KHCO2 (space group Imm2) by r2SCAN -> clamped-ion dielectric permittivity ε(∞) 2.05, frequency of the lowest Γ-point optical mode -132 cm⁻¹, maximum zone-center phonon frequency with LO-TO splitting 2863 cm⁻¹